[r²SCAN] Ag2NdGe2 (#139): avg. Bader vol. (Nd) = 21.1 Å^3, avg. Bader vol. (Ag) = 19.5 Å^3, avg. Bader vol. (Ge) = 20.7 Å^3
[r²SCAN] Ti4Mo3Ni (Pmmm): avg. Bader vol. (Ti) = 10.4 Å^3, avg. Bader vol. (Mo) = 20.6 Å^3, avg. Bader vol. (Ni) = 17.6 Å^3
[r²SCAN+rVV10] Mo2TeSeS2 (P3m1): avg. Bader vol. (Mo) = 13.7 Å^3, avg. Bader vol. (Te) = 26.9 Å^3, avg. Bader vol. (Se) = 23.8 Å^3, avg. Bader vol. (S) = 22.1 Å^3
[r²SCAN] Ir5TaTi4 (#123): avg. Bader vol. (Ti) = 8.8 Å^3, avg. Bader vol. (Ta) = 13.3 Å^3, avg. Bader vol. (Ir) = 20.4 Å^3
[r²SCAN] TaHf3Sb (#12): avg. Bader vol. (Hf) = 18.3 Å^3, avg. Bader vol. (Ta) = 22.6 Å^3, avg. Bader vol. (Sb) = 27.1 Å^3
[r²SCAN+rVV10] C11H9F2N5OS (#2): avg. Bader vol. (C) = 9.0 Å^3, avg. Bader vol. (H) = 5.0 Å^3, avg. Bader vol. (O) = 16.8 Å^3, avg. Bader vol. (N) = 13.6 Å^3, avg. Bader vol. (S) = 31.1 Å^3, avg. Bader vol. (F) = 15.3 Å^3
[r²SCAN+rVV10] (NH4)2ZnF4 (P21/c): avg. Bader vol. (N) = 14.9 Å^3, avg. Bader vol. (H) = 2.3 Å^3, avg. Bader vol. (Zn) = 8.4 Å^3, avg. Bader vol. (F) = 14.0 Å^3
[r²SCAN] HfSrGeO5 (#15): avg. Bader vol. (Sr) = 17.0 Å^3, avg. Bader vol. (Hf) = 9.9 Å^3, avg. Bader vol. (Ge) = 8.0 Å^3, avg. Bader vol. (O) = 15.4 Å^3
[r²SCAN] Ba2Pb(AsO4)2 (R-3m): avg. Bader vol. (Ba) = 22.2 Å^3, avg. Bader vol. (Pb) = 21.9 Å^3, avg. Bader vol. (As) = 7.6 Å^3, avg. Bader vol. (O) = 14.9 Å^3
[r²SCAN] Ru2AgBaO8 (#12): avg. Bader vol. (Ag) = 16.4 Å^3, avg. Bader vol. (Ba) = 25.6 Å^3, avg. Bader vol. (Ru) = 12.5 Å^3, avg. Bader vol. (O) = 16.5 Å^3
[r²SCAN] X1-Ho2SiO5: avg. Bader vol. (Ho) = 12.8 Å^3, avg. Bader vol. (Si) = 2.8 Å^3, avg. Bader vol. (O) = 13.9 Å^3
[r²SCAN] SnGaZn2Ba (#107): avg. Bader vol. (Ba) = 26.9 Å^3, avg. Bader vol. (Zn) = 19.4 Å^3, avg. Bader vol. (Ga) = 22.6 Å^3, avg. Bader vol. (Sn) = 30.8 Å^3
[r²SCAN+rVV10] Zr6FeCl14 (#64): avg. Bader vol. (Fe) = 20.8 Å^3, avg. Bader vol. (Zr) = 13.3 Å^3, avg. Bader vol. (Cl) = 29.5 Å^3
[r²SCAN] TiNiRhCu (Pmmm): avg. Bader vol. (Ti) = 9.0 Å^3, avg. Bader vol. (Ni) = 12.7 Å^3, avg. Bader vol. (Rh) = 16.8 Å^3, avg. Bader vol. (Cu) = 11.9 Å^3
[r²SCAN] SnGeO4 (#109): avg. Bader vol. (Sn) = 9.6 Å^3, avg. Bader vol. (Ge) = 6.3 Å^3, avg. Bader vol. (O) = 12.1 Å^3
[r²SCAN+rVV10] SnHfNa2Te4 (#10): avg. Bader vol. (Na) = 10.2 Å^3, avg. Bader vol. (Hf) = 15.7 Å^3, avg. Bader vol. (Sn) = 23.9 Å^3, avg. Bader vol. (Te) = 45.0 Å^3
[r²SCAN+rVV10] C4H6N4O (#14): avg. Bader vol. (C) = 8.9 Å^3, avg. Bader vol. (H) = 2.6 Å^3, avg. Bader vol. (O) = 14.8 Å^3, avg. Bader vol. (N) = 17.8 Å^3
[r²SCAN] PtCa3 (#62): avg. Bader vol. (Ca) = 20.5 Å^3, avg. Bader vol. (Pt) = 59.9 Å^3
[r²SCAN] eitelite Na2MgC2O6: avg. Bader vol. (Na) = 8.2 Å^3, avg. Bader vol. (Mg) = 4.6 Å^3, avg. Bader vol. (C) = 3.0 Å^3, avg. Bader vol. (O) = 14.5 Å^3
[r²SCAN] K3DyY2O6 (C2/m): avg. Bader vol. (K) = 18.5 Å^3, avg. Bader vol. (Dy) = 13.8 Å^3, avg. Bader vol. (Y) = 12.7 Å^3, avg. Bader vol. (O) = 16.2 Å^3
[r²SCAN] Pd8SiTe2 (#12): avg. Bader vol. (Pd) = 16.5 Å^3, avg. Bader vol. (Si) = 10.8 Å^3, avg. Bader vol. (Te) = 19.3 Å^3
[r²SCAN] Pt2La3Si2N3 (#139): avg. Bader vol. (La) = 20.6 Å^3, avg. Bader vol. (Pt) = 21.3 Å^3, avg. Bader vol. (Si) = 8.2 Å^3, avg. Bader vol. (N) = 16.9 Å^3
[r²SCAN] Sn2Au3Pd2 (#12): avg. Bader vol. (Pd) = 17.5 Å^3, avg. Bader vol. (Au) = 19.6 Å^3, avg. Bader vol. (Sn) = 16.9 Å^3
[r²SCAN] Ga5InZn (#123): avg. Bader vol. (Zn) = 14.9 Å^3, avg. Bader vol. (In) = 25.5 Å^3, avg. Bader vol. (Ga) = 19.0 Å^3